At the r²SCAN-D4//ωB97X-D3(BJ) level, the product complex of the gas-phase abstraction Ni(tmeda)Cl2 + F → Ni(CH3N(CH2)CH2CH2N(CH3)CH3)Cl2 + HF (doublet; tmeda: tetramethylethylenediamine) (remark: not checked against measurements; spin-contaminated) shows an enthalpy relative to the separated reactants at 298 K of -298.8 kJ/mol.

According to G0W0 from r²SCAN + r²SCAN+rVV10 relaxation energies, substitutional Mo on the Ge site in Ge₄SeS₃ (P-1, triclinic) (alloy with ordered site occupancy, 2i crystallographic site with 3 adjacent sulfur atoms, 2.44 Å away on average) (remark: a charge may not be stable; less sure for a partly filled d or f shell; not converged with the cell's size; not checked against measurements) has an ε(-/2-) − Ev of 1.32 eV.